According to r²SCAN+rVV10, HgNbTe<sub>2</sub> (space group P-6m2, No. 187) has an average volume per atom of 28.5 Å^3/atom.
At the r2SCAN meta-GGA level, CaAl2H2 (space group P-3m1) shows an average volume per atom of 15.3 Å^3/atom.
At the r2SCAN meta-GGA level, K<sub>2</sub>MgCl<sub>4</sub> (space group P2<sub>1</sub>, No. 4) shows an average volume per atom of 30.2 Å^3/atom.
At the r2SCAN meta-GGA level, kyanite-type Al<sub>2</sub>GeO<sub>5</sub> shows an average volume per atom of 9.7 Å^3/atom.